First-principles data

amorphous SiO2 with 4.1 OH per nm², inhibitor layer of 1,2,4-triazole (bound by triazole + OH* → C2H2N3* + H2O), 1.45 nm² cell / HSE06-D3(BJ)//r2SCAN+rVV10 (remark: r2SCAN+rVV10 missed its lab check on layers' densities and losses; one patch of a glass that a learned potential made; the full layer is unfavourable at 200 °C and 100 Pa; the slab has a lower form; this layer may not form) / areal density at saturation (limit: no sites left, or further molecules bound more than 0.7 eV less strongly than the first): 3.4 molecules per nm²